Calculated properties

According to r²SCAN+U, NiSnF4 [C2/c] has a net spin moment of 0.00 Bohr magnetons per atom.

At the DFT (r2SCAN) level, D019 trinickel aluminide shows a net spin moment of 0.00 Bohr magnetons per atom. In experiments on Ni3Al (Pm-3m), the saturation moment per atom is 0.0563 μB (magnetization measurement).

According to r²SCAN+U, Fe8Ni3Ba2Sb2O22 [#12] has a net spin moment of 0.49 Bohr magnetons per atom.

According to r²SCAN+U, CoCu2O4 [#227] has a net spin moment of 0.14 Bohr magnetons per atom.

At the r²SCAN+rVV10 level, URb2GeTe4 [#10] shows a net spin moment of 0.00 Bohr magnetons per atom.

According to r²SCAN+U, SnCu6O8 [#225] has a net spin moment of 0.00 Bohr magnetons per atom.

According to DFT (r2SCAN), NpTh2BaN5 [#71] has a net spin moment of 0.00 Bohr magnetons per atom.

At the DFT (r2SCAN) level, Pt5Mn3 [#65] shows a net spin moment of 0.54 Bohr magnetons per atom.

According to r²SCAN+U, MnTa3P6O24 [#1] has a net spin moment of 0.12 Bohr magnetons per atom.

At the DFT (r2SCAN) level, GaPtRh [#62] shows a net spin moment of 0.11 Bohr magnetons per atom.

At the r²SCAN+U+rVV10 level, CsKMnCl4 [P21/m] shows a net spin moment of 0.00 Bohr magnetons per atom.

At the r²SCAN+U level, FeLa2TlO6 [#14] shows a net spin moment of 0.00 Bohr magnetons per atom.

At the r²SCAN+rVV10 level, GdFrSe4 [#125] shows a net spin moment of 0.00 Bohr magnetons per atom.

At the DFT (r2SCAN) level, PdZnCuO4 [#74] shows a net spin moment of 0.00 Bohr magnetons per atom.

According to DFT (r2SCAN), NiCoZr2 [#38] has a net spin moment of 0.00 Bohr magnetons per atom.

At the DFT (r2SCAN) level, Co16TiLa2 [#160] shows a net spin moment of 1.31 Bohr magnetons per atom.

At the DFT (r2SCAN) level, Pt2Ti2Y [#139] shows a net spin moment of 0.00 Bohr magnetons per atom.

According to DFT (r2SCAN), Ti5Zr [#15] has a net spin moment of 0.07 Bohr magnetons per atom.

At the DFT (r2SCAN) level, Np3TlK4O12 [#229] shows a net spin moment of 0.00 Bohr magnetons per atom.

According to r²SCAN+rVV10, Li2SrUTe4 [P2/m] has a net spin moment of 0.00 Bohr magnetons per atom.

At the DFT (r2SCAN) level, Hf3Fe2Pd2As4 [Pm] shows a net spin moment of 0.38 Bohr magnetons per atom.

At the DFT (r2SCAN) level, Cr3GeN [#115] shows a net spin moment of 0.00 Bohr magnetons per atom.

At the DFT (r2SCAN) level, Mn2Rh5AlB2 [P4/mbm] shows a net spin moment of 0.00 Bohr magnetons per atom.

At the DFT (r2SCAN) level, CrMnP2 [Pmc21] shows a net spin moment of 0.00 Bohr magnetons per atom.

According to DFT (r2SCAN), Co2AlGe [P4/mmm] has a net spin moment of 0.34 Bohr magnetons per atom.

At the DFT (r2SCAN) level, HgCuBa2TlO5 [#107] shows a net spin moment of 0.00 Bohr magnetons per atom.

At the DFT (r2SCAN) level, ZnCo3Cr2 [#123] shows a net spin moment of 1.00 Bohr magnetons per atom.

According to DFT (r2SCAN), Ga2Ir2CoMnV2 [#115] has a net spin moment of 0.01 Bohr magnetons per atom.

At the DFT (r2SCAN) level, Ta7GdO19 [#188] shows a net spin moment of 0.26 Bohr magnetons per atom.

At the DFT (r2SCAN) level, PtMg3Y4 [#123] shows a net spin moment of 0.00 Bohr magnetons per atom.

At the DFT (r2SCAN) level, VScN2 [#166] shows a net spin moment of 0.00 Bohr magnetons per atom.

At the DFT (r2SCAN) level, Rh3Ni3V2 [#47] shows a net spin moment of 0.07 Bohr magnetons per atom.